* PdSnSe3, Bi_Se defect (next to 3 Pd) in a sheet, 1/12 substitution: r2SCAN (remark: doubtful: the average over energy may be far from the value at the Fermi level itself, and can even change the other way) DOS within ~0.4 eV of EF 0.313 states/eV per atom